* BaSr2CaCu in P4/mmm: r²SCAN Vzz at the Cu nucleus 2.93 ×10²¹ V/m², asymmetry parameter of the electric field gradient at Cu 0.00, absolute value of eQV_zz/h at the copper nucleus 15.6 MHz, highest Cu NQR frequency 7.80 MHz
* BaTi6O12 in C2/m: r2SCAN+U Vzz at the Ba nucleus 14.8 ×10²¹ V/m², asymmetry parameter of the electric field gradient at Ba 0.04, absolute value of eQV_zz/h at the barium nucleus 84.4 MHz, highest Ba NQR frequency 42.2 MHz
* Zr2Cu2Al3 in Cmcm: r²SCAN Vzz at the Cu nucleus -1.73 ×10²¹ V/m², asymmetry parameter of the electric field gradient at Cu 0.89, absolute value of eQV_zz/h at the copper nucleus 9.22 MHz, highest Cu NQR frequency 5.18 MHz
* baylissite (K2Mg(CO3)2·4H2O): r2SCAN+rVV10 Vzz at the K nucleus 1.57 ×10²¹ V/m², asymmetry parameter of the electric field gradient at K 0.27, absolute value of eQV_zz/h at the potassium nucleus 2.29 MHz, highest K NQR frequency 1.16 MHz, Vzz at the Mg nucleus -0.52 ×10²¹ V/m², asymmetry parameter of the electric field gradient at Mg 0.51